DFT results

Pd2CuIn in P4/mmm, lithium-on-copper substitution, 1 out of 8 by HSE12s → N(E) within ~0.4 eV of E_F 0.212 states/eV per atom
TaW2MoP4 in P3m1, antimony-on-phosphorus substitution (next to 3 Mo and 3 W), 1 out of 16 by HSE06 hybrid DFT → N(E) within ~0.4 eV of E_F 0.335 states/eV per atom